harmonic transition-state theory on optB88-vdW//rev-vdW-DF2 run on step from cyclo[C(CH2CH2)CHCHCHCH]* and O* (initial state) to cyclo[C(CHCH2)CHCHCHCH]* and OH* (final state) on the Mo(110) facet (remark: the same calculation in rev-vdW-DF2 missed its lab check on barriers) finished: common logarithm of the rate constant of the forward reaction in s⁻¹ per site, at 200 °C and unit coverages = 1.7, common logarithm of the rate constant of the forward reaction in s⁻¹ per site, at 300 °C and unit coverages = 3.8, common logarithm of the rate constant of the forward reaction in s⁻¹ per site, at 400 °C and unit coverages = 5.2, 300 °C reverse rate constant per site at unit coverages, log10(k/s⁻¹) = 5.9
harmonic transition-state theory on optB88-vdW//rev-vdW-DF2 run on dissociation of adsorbed NH2NH into adsorbed NH2N and H on Ir(111) (remark: the same calculation in rev-vdW-DF2 missed its lab check on barriers) finished: log10 kf(200 °C) in s⁻¹ = 1.5, log10 kf(300 °C) in s⁻¹ = 3.6, log10 kf(400 °C) in s⁻¹ = 5.1, 300 °C reverse rate constant per site at unit coverages, log10(k/s⁻¹) = 2.7
harmonic transition-state theory on RPBE//rev-vdW-DF2 run on the reaction hfac* + CH3OH* → Hhfac* + CH3O* on Rh(211), Hhfac: hexafluoroacetylacetone (enol), hfac: hexafluoroacetylacetonate finished: common logarithm of the rate constant of the forward reaction in s⁻¹ per site, at 200 °C and unit coverages = 11.0, common logarithm of the rate constant of the forward reaction in s⁻¹ per site, at 300 °C and unit coverages = 11.2, common logarithm of the rate constant of the forward reaction in s⁻¹ per site, at 400 °C and unit coverages = 11.3, 300 °C reverse rate constant per site at unit coverages, log10(k/s⁻¹) = 6.4
harmonic transition-state theory on r2SCAN+rVV10//rev-vdW-DF2 run on dissociation of adsorbed CCOH into adsorbed CCO and H on Ru(10-11) (remark: the same calculation in rev-vdW-DF2 missed its lab check on barriers) finished: log10 kf(200 °C) in s⁻¹ = 3.4, log10 kf(300 °C) in s⁻¹ = 5.1, log10 kf(400 °C) in s⁻¹ = 6.3, 300 °C reverse rate constant per site at unit coverages, log10(k/s⁻¹) = -2.5